Within HSE06, MoV2TaC4 [R3m] is found to have an electronic DOS in a window of about ±0.2 eV centered on the Fermi energy of 0.284 states/eV per atom.

Within r2SCAN, paramontroseite VO2 [Pnma, orthorhombic] is found to have an electronic DOS in a window of about ±0.4 eV centered on the Fermi energy of 0.415 states/eV per atom, a near-EF spin polarization of 99.93 % and a largest atomic spin magnetic moment of 0.920 Bohr magnetons.

Hf2N2S [Immm, orthorhombic] (uniaxial strain ε = -1.2% along [010]) was studied in HSE06, where its calculated min. direct gap equals 3.210 eV.

Within LDA, Zr3S5Se [R3, rhombohedral] is found to have an enthalpy of formation of -1.63 eV/atom.